crystal & symmetry & system & theory & result \\
\hline
Lu2Cu2In & P4/mbm, tetragonal & - & r2SCAN & incompressibility 86 GPa \\
Rh2In5 (11-1) surface & C2/m, monoclinic & - & r²SCAN+rVV10 & work function φ 4.08 eV \\
M-type lutetium tantalate & - & temperature: 300, mass of: Ta, mass: 92.9 & Boltzmann equation in r²SCAN, with Ta's mass set to 92.9 & orientation-averaged phonon thermal conductivity at room temperature from the Boltzmann transport equation using r²SCAN and a modified mass for one element 5.74 W m-1 K-1; maximum directional κ_L at room temperature from the r2SCAN phonon Boltzmann transport equation with one element's mass modified 6.49 W m-1 K-1; κ_lat along the lowest-conductivity axis (T = 300 K, BTE, r²SCAN, mass of one atomic species changed) 4.53 W m-1 K-1; ratio of maximum to minimum directional lattice thermal conductivity at room temperature from the Boltzmann transport equation with r2SCAN and an altered atomic mass for one element 1.43; direction-averaged κ_L at room temperature without isotope scattering (r2SCAN phonon BTE, modified atomic mass for one element) 5.74 W m-1 K-1; mean relative phonon linewidth at room temperature (BTE, r2SCAN, one element's mass changed) 2.20 % \\
SrPrCuSe3 (012) surface & Pnma, orthorhombic & - & r²SCAN+rVV10 & surface formation energy 0.73 J/m² \\
G-phase Sc6Ni16Ge7 & - & - & r²SCAN+rVV10 & energy width of the hyperbolic regime 0.00 eV; metric chroma (C*) 5; color coordinate L* 77; a* value 1; b* (yellowness/blueness) 5; minimum ħω_p over polarizations 2.95 eV \\
ordered Mg0.2Zn0.8S & I-4, tetragonal & temperature: 300 & r2SCAN & r2SCAN Boltzmann-transport lattice thermal conductivity κ_l along the best-conducting direction at room temperature 20.32 W m-1 K-1; average LTC at room temperature excluding isotope scattering, from r2SCAN Boltzmann transport calculations 20.84 W m-1 K-1; Γ_4ph/Γ_total of heat-carrying phonons at room temperature (r2SCAN, BTE) 12.0 %; phonon mean-free-path at a normalised accumulated thermal conductivity of 0.5 at room temperature (Peierls–Boltzmann equation, r²SCAN) 303.6 nm; κ_ph,a (300 K, r2SCAN BTE) 20.32 W m-1 K-1; b-axis lattice thermal conductivity at room temperature from the Boltzmann transport equation with r2SCAN 20.32 W m-1 K-1 \\
LiMgAg4 (101) surface & C2/m, monoclinic & - & r2SCAN & surface formation energy 0.88 J/m² \\
cryolite-type sodium hexafluoroindate (10-2) surface & - & - & r2SCAN & surface formation energy 0.49 J/m² \\